DFT results

Compound & Space group & Case & Method & Remark & Result \\
\hline
ZrW2S2Se4 & P-3m1 & - & r2SCAN+rVV10 & - & calculated density 7.345 g/cm^3; average nearest-neighbour interatomic distance 2.533 angstrom; a 3.463 angstrom; unit cell dimension c 18.26 angstrom; ⟨d$_{NN}$⟩ (W site, 6-fold coordination) 2.505 angstrom \\
Ca2Rh3In & R-3m & - & r2SCAN & without LO-TO splitting & highest phonon wavenumber at q = 0 (without LO–TO splitting) 258 1/cm \\
YZnNiSn$_2$ & I$\bar{4}$m2 & on the lattice of YZnNiGe2 & mTASK & - & density of states N(E) averaged over approximately E$_F$ ± 0.2 eV 0.178 states/eV per atom \\
Ta$_3$WO$_6$ & R3 & - & r2SCAN+D3(BJ)-ATM & - & calculated band-gap energy 0.0 eV \\
Ti$_2$RuCu & P4/mmm & - & r2SCAN & - & calculated density 7.539 g/cm^3; average nearest-neighbour interatomic distance 2.651 angstrom; a 4.318 angstrom; unit cell dimension c 3.075 angstrom; ⟨d$_{NN}$⟩ (Ti site, 12-fold coordination) 2.785 angstrom \\
Zr$_2$CoNi & P2$_1$/m & -1% biaxial strain in the (001) plane & HSE06 & - & density of states N(E) averaged over approximately E$_F$ ± 0.2 eV 0.636 states/eV per atom; strain energy per atom 1.884 meV per atom; mean in-plane stress σ$_∥$ (positive = tensile) -1.561 GPa \\
Sc$_4$RuIr$_3$ & I4/mmm & - & LDA & doubtful: it includes the strain energy of another functional's geometry & enthalpy of formation -0.9 eV atom⁻¹ \\
TlScF$_6$ & R$\bar{3}$ & at 10 GPa & PBEsol & - & frequency of the lowest Γ-point optical mode (negative values denote imaginary frequencies) 42.60 1/cm \\
TaTi$_3$V$_2$Cu$_2$ & Pmm2 & - & SevenNet-0 (machine-learned potential) & - & B$_0$ 146 GPa \\
Y$_2$MnV$_3$Al$_4$C$_2$ & Fmmm & - & PBEsol & not the ground state & B$_0$ 133 GPa \\
ordered Hg$_{0.25}$Zn$_{0.75}$Se$_{0.25}$Te$_{0.75}$ & Pmm2 & +3.38% shear strain between [100] and [010] & r2SCAN & - & strain energy per atom 1.442 meV per atom; shear stress τ 0.479 GPa \\
TaSe2 & R-3m & +3% biaxial strain in the (0001) plane & r2SCAN+D3(BJ) & - & density of states N(E) averaged over approximately E$_F$ ± 0.2 eV 0.628 states/eV per atom; Fermi-surface average of v$_F$ 4.487 10⁵ m/s; strain energy per atom 19.23 meV per atom; mean in-plane stress σ$_∥$ (positive = tensile) 4.332 GPa \\